Simulation summary

Calculations on an In atom (bonded to 5 O at 2.10 to 2.17 Å) in amorphous InGaZnO₄ (defect-free, quenched sample 6) with LAK on r2SCAN geometries (remark: such values missed their lab check, which had only other elements; a learned potential made the glass; the sign means little, as η is near 1) yield a ¹¹⁵In quadrupolar coupling constant C_Q of -108 MHz.

Calculations on an In atom (bonded to 6 O at 2.11 to 2.34 Å) in amorphous In-Zn mixed oxide with a molar In-to-Zn ratio of 2:1 (defect-free, quenched sample 1) with LAK on r2SCAN geometries (remark: such values missed their lab check, which had only other elements; a learned potential made the glass) yield a ¹¹⁵In quadrupolar coupling constant C_Q of 191 MHz.

With LAK on r2SCAN geometries, we obtain for an In atom (bonded to 5 O at 2.04 to 2.20 Å) (the lower in coupling of 2 such) in amorphous In-Ga-Zn oxide (In:Ga:Zn = 1:1:2) (defect-free, quenched sample 5) (remark: such values missed their lab check, which had only other elements; a learned potential made the glass) a ¹¹⁵In quadrupolar coupling constant C_Q of -226 MHz.

With HSE06 on r2SCAN geometries, we obtain for an In atom (bonded to 5 O at 2.08 to 2.21 Å) in amorphous In-Ga mixed oxide with a molar In-to-Ga ratio of 1:1 (defect-free, quenched sample 4) (remark: such values missed their lab check, which had only other elements; a learned potential made the glass) a ¹¹⁵In quadrupolar coupling constant C_Q of 175 MHz.

Calculations on an In atom (bonded to 6 O; 3.34 Å from the defect) at interstitial H (charge +1; as a hydroxyl; nearest metals Zn at 2.5 Å, Zn at 2.6 Å, Ga at 2.7 Å, In at 2.7 Å and In at 2.9 Å) in amorphous phase of In-Ga-Zn-O with 2:2:1 cation stoichiometry with r2SCAN (remark: such values missed their lab check, which had only other elements; a learned potential made the glass) yield a ¹¹⁵In quadrupolar coupling constant C_Q of 116 MHz and an EFG asymmetry parameter η of 0.37.

With LAK on r2SCAN geometries, we obtain for an In atom (bonded to 5 O; 3.98 Å from the defect) at interstitial H (charge +1; as a hydroxyl; nearest metals In at 2.6 Å, In at 2.8 Å, In at 2.9 Å, In at 3.2 Å and In at 3.3 Å) in amorphous In₂O₃ (remark: such values missed their lab check, which had only other elements; a learned potential made the glass) a ¹¹⁵In quadrupolar coupling constant C_Q of 260 MHz.

Calculations on an In atom (bonded to 6 O at 2.08 to 2.53 Å) in amorphous phase of In-Ga-Zn-O with 3:1:1 cation stoichiometry (defect-free, quenched sample 4) with r2SCAN with semicore states (remark: such values missed their lab check, which had only other elements; a learned potential made the glass) yield a ¹¹⁵In quadrupolar coupling constant C_Q of -293 MHz.

With HSE06 on r2SCAN geometries, we obtain for an In atom (bonded to 6 O; 2.71 Å from the defect) at an O vacancy (charge 0; the missing O was bonded to 4 In; nearest metals In at 1.7 Å, In at 1.9 Å, In at 2.4 Å, In at 2.7 Å and In at 3.5 Å) in amorphous phase of In-Ga-Zn-O with 4:1:1 cation stoichiometry (remark: such values missed their lab check, which had only other elements; a learned potential made the glass) a ¹¹⁵In quadrupolar coupling constant C_Q of 244 MHz.